La₂ZnSiN₄(101) surface in No. 82, same facet, different termination
functional: r2SCAN
remark: may be polar
surface energy γ: 1.4 J/m^2

Cs₂NdScS₄(121) surface in No. 13
functional: r2SCAN+rVV10
surface energy γ: 0.4 J/m^2

ScNbN₂(101̄1) surface in No. 194
functional: PBEsol
surface energy γ: 2.7 J/m^2

B₄AsP₃(010) surface in No. 31
functional: r2SCAN
surface energy γ: 1.4 J/m^2

Ti4CoBe3 in R-3m, (02-21) surface
functional: r2SCAN
surface energy γ: 2.6 J/m^2

KBaScWO₆(311) surface in No. 216
functional: r2SCAN
remark: may be polar
surface energy γ: 1.3 J/m^2

HfMo7 in C2/m, (22-1) surface
functional: r2SCAN
surface energy γ: 2.8 J/m^2

Ni₂Si(0001) surface in No. 164, spin-restricted
functional: r2SCAN
surface energy γ: 1.6 J/m^2

Ba₂ScIrO₃(130) surface in No. 63
functional: r2SCAN
surface energy γ: 0.8 J/m^2

Hf₃Au₄Sn₄(401̄) surface in No. 8
functional: r2SCAN
remark: may be polar
surface energy γ: 1.3 J/m^2

Li₂Ca₂SiTe(021) surface in No. 26
functional: r2SCAN
remark: may be polar
surface energy γ: 0.6 J/m^2

hexagonal CdSe(101̄0) surface
functional: r2SCAN+rVV10
surface energy γ: 0.4 J/m^2

CdIn₂GeN₄(230) surface in No. 31
functional: r2SCAN
surface energy γ: 1.5 J/m^2

ZnBe₈(SeO₅)(SeO₄)₈(010) surface in No. 1
functional: r2SCAN
remark: perhaps lowered by a distortion
surface energy γ: 0.8 J/m^2

Ca2As7I in P213, (111) surface
functional: r2SCAN
surface energy γ: 0.3 J/m^2

Li16Zn8Al16Se39 in P1, (11-1) surface
functional: r2SCAN+rVV10
remark: perhaps lowered by a distortion
surface energy γ: 0.7 J/m^2

BaIrSi₃(102) surface in No. 107
functional: r2SCAN
surface energy γ: 1.0 J/m^2

CoNi₃Si₆P₂(0001) surface in No. 166, spin-restricted
functional: r2SCAN
surface energy γ: 0.9 J/m^2

FeO(1̄21) surface in No. 2
functional: r2SCAN+U+rVV10
surface energy γ: 1.1 J/m^2

Li₆WN₄(101) surface in No. 137
functional: r2SCAN
surface energy γ: 0.9 J/m^2

FeRhIrGe(112) surface in No. 119
functional: r2SCAN
surface energy γ: 1.5 J/m^2

La₃Mg₃Ni₂Cu(112̄0) surface in No. 189, different surface termination, without spin polarization
functional: r2SCAN
surface energy γ: 1.0 J/m^2

Rh₂SiSb(011) surface in No. 11
functional: PBEsol
surface energy γ: 1.4 J/m^2

AuHf3N2 in P63/mmc, (10-11) surface
functional: r2SCAN
surface energy γ: 1.8 J/m^2

Y2Mo3N6 in P63/mcm, (0001) surface
functional: r2SCAN
remark: may be polar
surface energy γ: 3.9 J/m^2

CuAlSi2As4 in I-4, (121) surface
functional: r2SCAN
surface energy γ: 0.9 J/m^2

Tl₂Se₃(101̄1) surface in No. 166
functional: r2SCAN+rVV10
surface energy γ: 0.3 J/m^2

LiCa₇Te₈F₄₈(101) surface in No. 107
functional: r2SCAN
remark: perhaps lowered by a distortion
surface energy γ: 0.2 J/m^2

Li₂SrBr₄(100) surface in No. 2
functional: r2SCAN
surface energy γ: 0.2 J/m^2

Mg₆Sn₁₀IrSbO₃₀(130) surface in No. 8
functional: r2SCAN
surface energy γ: 0.9 J/m^2

Hf₃Sn₂C₂(0001) surface in No. 164
functional: r2SCAN
surface energy γ: 0.7 J/m^2

Pd₂TaGa(221) surface in No. 225
functional: r2SCAN
surface energy γ: 1.6 J/m^2